Computed values

r2SCAN meta-GGA run on amorphous multicomponent oxide with In, Ga and Zn cations in a mole ratio of 4:2:3, O atom (bonded to 3 In and 1 Zn; 3.66 Å from the defect) at an O vacancy holding one H (charge -1; as H on metal; the missing O was bonded to 2 In and 1 Ga; nearest metals In at 1.8 Å, In at 1.8 Å, Ga at 2.1 Å, In at 3.1 Å and Ga at 3.2 Å) (remark: such values missed their lab check; a learned potential made the glass; it may ionize in a larger cell; metals trap two of the electrons, and in HSE06 such forms are almost never as stable as charge +1; the sign means little, as η is near 1) finished: ¹⁷O QCC (C_Q) = -3.07 MHz, EFG asymmetry parameter η = 0.96
RPBE//rev-vdW-DF2 run on the reaction 31 Ni(acac)2(g) + 12 SiHCl3(g) + 43 H2(g) → Ni31Si12(s) + 62 CH2CCHCCH(g) + 36 HCl(g) + 124 H2O(g), acac: acetylacetonate (remark: this method missed its lab check, putting depositions too far uphill) finished: reaction energy (electronic) = 205.41 eV, Gibbs reaction energy at 200 °C, all gases at 1 bar each = 79.94 eV, Gibbs reaction energy at 300 °C, all gases at 1 bar each = 55.42 eV, Gibbs reaction energy at 400 °C, all gases at 1 bar each = 31.15 eV
ωB97M-V/SMD//B3LYP-D4 run on second intermediate in the aqueous cleavage of the Si-O bond of Si(OSiH3)2(O⁻)-OSiH3 (a cluster model of SiO2 in an alkali) by HF with H3O⁺, 3 further explicit waters, etchant at 1 mol/L, its parts already together, associative path; at this point: adduct finished: WBI(Si–O_leaving) = 0.41, net atomic charge of the silicon centre from intrinsic atomic orbitals = 1.91 e, intrinsic atomic orbital (IAO) charge of the departing oxygen = -0.86 e, Wiberg bond order of the new Si–F bond = 0.51
DD-r2SCAN run on rutile TiO2, cobalt incorporated on the titanium sublattice, μ_tot(q = 0) = 1 μB, μ_tot(q = -1) = 2 μB, q = -1 in a metastable atomic configuration (remark: the same atoms are lower as another defect; a lower electronic state was found; depends on the cell's size; such values missed their lab check) finished: emission bandwidth at 0 K for electron capture by a center of charge 0 = 0.51 eV
r2SCAN meta-GGA run on TaN (P-6m2), Cr_i migration finished: Q_Bader(Cr), lowest-energy state = 0.08 e, magnetic moment of the chromium atom in the minimum-energy configuration = 0 μB, defect-induced volume change upon relaxation, lowest-energy state = 16.6 Å^3, d_min(Cr-N) in the lowest-energy configuration = 1.72 angstrom
r2SCAN meta-GGA run on Ge solute at the fcc Cu Σ5 (001) twist grain boundary, Cu substitutional site, 1.1 Å off the boundary plane, 1 solute/0.64 nm² (remark: this method missed its lab check) finished: segregation energy relative to a substitutional site in bulk Cu (negative = favorable segregation) = -0.25 eV
r2SCAN+rVV10 run on one CO2 molecule on free-standing monolayer h-BN with a 13-atom hole of the three rings about one B, singly H-terminated at all 9 rim atoms, at the top of the permeation barrier finished: COM–sheet midplane separation = 0.09 angstrom, lateral center-of-mass offset from the defect center = 0.23 angstrom, acute angle of the molecular axis to the layer normal = 30 degrees, Bader charge q of the molecule = -0.01 e, shortest O(molecule)–H(sheet) distance = 2.38 angstrom, shortest C(molecule)–H(sheet) distance = 2.84 angstrom
HISS run on beta-SiC, iron incorporated on the silicon sublattice, μ_tot(q = +1) = 3 μB, μ_tot(q = 0) = 4 μB (remark: such values missed their lab check) finished: energy released on relaxing charge state +1 from the equilibrium geometry of charge state 0 to its own = 0.30 eV, Huang–Rhys factor in charge state +1, starting from the geometry of charge state 0 = 4.6, 1D effective phonon energy ħΩ, charge +1, +1/0 CCD = 57 meV, energy released on relaxing charge state 0 from the equilibrium geometry of charge state +1 to its own = 0.34 eV, Huang–Rhys factor in charge state 0, starting from the geometry of charge state +1 = 4.8, 1D effective phonon energy ħΩ, charge 0, +1/0 CCD = 62 meV
PBEsol + non-self-consistent spin-orbit coupling on rescaled r2SCAN geometries run on Al3Ir (P63/mmc), unsupported 0.21-nm-thick nanosheet with (11-20) faces, made, 1-atomic-layer slab, [0001] transport direction, 300 K (remark: not checked against measurements; partly reconstructed from the ideal cut) finished: ballistic conductance per unit width = 2.14 G₀/nm, ballistic electrical conductance divided by cross-section area = 0.778 ×10¹⁵ S/m², ratio of ballistic conductance per cross-sectional area to that of the bulk = 2.06, CRTA conductivity divided by the bulk value at identical τ = 1.67
HSE06 (partly with r2SCAN force constants) + T-matrix and Boltzmann transport run on baddeleyite (ZrO2), zinc incorporated on the zirconium sublattice, charge state -2, free-carrier scattering neglected, defect concentration 1 × 10²⁰ cm⁻³, T = 300 K, RTA (remark: the same calculation in r2SCAN missed its lab check on dopants that give free carriers; the defect's scattering is probably a little low; the host's anharmonic force constants fit less well than usual) finished: MFP below which phonons contribute 50% of the lattice thermal conductivity = 17 nm
r2SCAN meta-GGA run on amorphous multicomponent oxide with In, Ga and Zn cations in a mole ratio of 1:4:1, Zn atom (bonded to 4 O; 2.86 Å from the defect) at interstitial H (charge -1; as H on metal; nearest metals Ga at 1.6 Å, Zn at 2.4 Å, Ga at 2.8 Å, Zn at 2.9 Å and Ga at 3.0 Å) (remark: such values missed their lab check; a learned potential made the glass; usually not the lowest form at this charge) finished: C_Q(⁶⁷Zn) = 20.2 MHz, EFG asymmetry parameter η = 0.43
transition-state theory on PBEsol run on single platinum adatom on a pseudomorphic copper monolayer on platinum (111) (remark: not checked against measurements; the added element's arrangement is assumed; the prefactor is assumed, and may be tenfold off; only a scale, as the barrier is under 3 kT) finished: rate constant k_hop(250 °C) per path, easiest direction = 6.7e+11 s⁻¹, rate constant k_hop(400 °C) per path, easiest direction = 1.6e+12 s⁻¹
transition-state theory on r2SCAN+rVV10 run on a-Y2Si2O7, one H2O molecule, one amorphous cell, at the diffusion path's bottleneck, nearest atom 1.05 Å from its center in the gas-free matrix, minimum penetrant–matrix distance H–O 1.55 Å (remark: not checked against measurements; a learned potential made the glass; bonds of the glass change; for the intact gas, which may also react with the glass; what the saddle joins is unconfirmed; the barrier is only a lower bound for its path; a lower path may be missing; uncertain by an order of magnitude or more; a real film may be far more permeable) finished: log₁₀ gas permeability in mol·m/(m²·s·Pa), that cell, dilute limit, 200 °C = -30.1, log₁₀ gas permeability in mol·m/(m²·s·Pa), that cell, dilute limit, 400 °C = -26.0, log₁₀ gas permeability in mol·m/(m²·s·Pa), that cell, dilute limit, 900 °C = -21.8
non-spin-polarized r2SCAN+rVV10//rev-vdW-DF2 run on reaction Ti(N(CH3)2)2Cl2* → Ti(CH3NCH2)(N(CH3)2)Cl2* + H* on TiN(100) (remark: the same calculation in rev-vdW-DF2 missed its lab check; these minima needn't be the lowest) finished: forward barrier height from the neighboring reactant-side minimum to the saddle point = 1.844 eV, activation energy for the back reaction from the local minimum just after the saddle point = 0.568 eV
r2SCAN-D4/SMD//B3LYP-D4 run on Ti–O scission reaction between HCl and a water-solvated titanium silicate cluster (Ti(OH)3-OSi(OH)3), 3 additional explicit water molecules, 1 M preassociated etchant, incoming ligand binds to the metal first (remark: this method missed its lab check; the metal has fewer neighbors than in many solids, so may react far more easily than its film; the metal may hold too few waters; ωB97M-V's barriers on metals are below measured ones; forms with a further bridge, which can be much lower, were left out) finished: ΔG‡ at 25 °C (maximum rise in G from the reactants or any prior minimum) = 40.2 kJ mol⁻¹, decadic logarithm of the Eyring–Polanyi rate per bond in s⁻¹ at 25 °C with the pre-formed etchant complex at 1 mol dm⁻³ = 5.7
HSE06 hybrid DFT run on C-type Y2O3, aluminum incorporated on the yttrium sublattice, charge +2, spin 1, on the Y site with 6 O at a mean 2.28 Å, about C2 symmetry, nucleus: Y with 6 O at 2.24 to 2.37 Å, 4.96 Å from the atom with the most spin, mean of 2 alike (remark: the isotropic part lacks core polarization) finished: ⁸⁹Y isotropic hyperfine coupling constant = -0.28 MHz, ⁸⁹Y dipolar hyperfine coupling constant T (A∥ = A_iso + 2T) = -0.33 MHz